Simulation summary

Hf10Ga6C (P-31m) was studied in DFT (PBEsol) (remark: without LO-TO splitting), where its maximum zone-center phonon frequency (no LO-TO splitting) equals 537 cm^-1. Within DFT (PBEsol), Ga2AlB2As5 (R3m) (remark: without LO-TO splitting) is found to have a maximum zone-center phonon frequency (no LO-TO splitting) of 650 cm^-1. Ti5Rh4Pd (P4/mmm) was studied in PET-MAD-S 1.6 (machine-learned potential) (remark: without LO-TO splitting), where its maximum zone-center phonon frequency (no LO-TO splitting) equals 257 cm^-1. La2PdGe2 (C2/m) was studied in PET-OMAD-S (machine-learned potential) (remark: without LO-TO splitting), where its maximum zone-center phonon frequency (no LO-TO splitting) equals 230 cm^-1. Within PET-OMAD-S (machine-learned potential), Ag5Cu2 (C2/m) (remark: without LO-TO splitting) is found to have a maximum zone-center phonon frequency (no LO-TO splitting) of 217 cm^-1. Within DFT (PBEsol), In2Se5 (I4/m) (remark: without LO-TO splitting) is found to have a maximum zone-center phonon frequency (no LO-TO splitting) of 237 cm^-1. Pd3Ni7 (C2/m) was studied in DFT (PBEsol) (remark: without LO-TO splitting), where its maximum zone-center phonon frequency (no LO-TO splitting) equals 275 cm^-1. Sc4FeGa3 (P4/mmm) was studied in DFT (PBEsol) (remark: without LO-TO splitting), where its maximum zone-center phonon frequency (no LO-TO splitting) equals 313 cm^-1. Ta3In (P4/mmm) was studied in DFT (PBEsol) (remark: without LO-TO splitting), where its maximum zone-center phonon frequency (no LO-TO splitting) equals 184 cm^-1. Mn6Co5Ge (Cmmm) was studied in DFT (PBEsol) (remark: without LO-TO splitting), where its maximum zone-center phonon frequency (no LO-TO splitting) equals 316 cm^-1. La4CuZn (P4/mmm) was studied in MACE-MPA-0 (machine-learned potential) (remark: without LO-TO splitting), where its maximum zone-center phonon frequency (no LO-TO splitting) equals 119 cm^-1. Pt5Zn4Ga (P4/mmm) was studied in PET-MAD-S 1.6 (machine-learned potential) (remark: without LO-TO splitting), where its maximum zone-center phonon frequency (no LO-TO splitting) equals 220 cm^-1. Cd5S2SeTe2 (Cm) was studied in DFT (PBEsol) (remark: without LO-TO splitting), where its maximum zone-center phonon frequency (no LO-TO splitting) equals 275 cm^-1. Within PET-OMAD-S (machine-learned potential), CaMgYZn (P4mm) (remark: without LO-TO splitting) is found to have a maximum zone-center phonon frequency (no LO-TO splitting) of 211 cm^-1. Within PET-MAD-S 1.6 (machine-learned potential), Zr2ZnIn (P4/mmm) (remark: without LO-TO splitting) is found to have a maximum zone-center phonon frequency (no LO-TO splitting) of 194 cm^-1. TiAu2Zn2 (Cmcm) was studied in DFT (PBEsol) (remark: without LO-TO splitting), where its maximum zone-center phonon frequency (no LO-TO splitting) equals 245 cm^-1.